First-principles data

crystal	space group	functional	remark	energy of mixing from Cs3Au2I and Cs3Ag2I in the P4/mmm structure [meV/atom]
tetragonal Cs6Ag3AuI2	I4mm, #107	DFT (LDA)	doubtful: it includes the strain energy of another functional's geometry	0.899